First-principles data

Task: estimate the scalar-relativistic r²SCAN result for a free pair of neutral gallium and osmium atoms (putative electronic ground state).
Answer: energy gap between the two lowest electronic configurations found at 0.35 Å 0.14 eV, energy gap between the two lowest electronic configurations found at 0.4 Å 0.24 eV, energy gap between the two lowest electronic configurations found at 0.45 Å 0.09 eV, energy gap between the two lowest electronic configurations found at 1.3 Å 0.53 eV, energy gap between the two lowest electronic configurations found at 1.4 Å 0.05 eV and energy gap between the two lowest electronic configurations found at 1.5 Å 0.35 eV